Computed values

At the PBE0 level, Sn on Ga's site next to a vacancy of O in InGaZnO4 (P2/m) (an ordered alloy) shows a pair binding energy for Sn$_{Ga}$[+] + Va$_{O}$[2+] ⇌ (Sn$_{Ga}$–Va$_{O}$)[3+] (energy cost of separating the pair) of -1.63 eV and a pair binding energy for Sn$_{Ga}$[+] + Va$_{O}$[0] ⇌ (Sn$_{Ga}$–Va$_{O}$)[+] (energy cost of separating the pair) of 1.22 eV.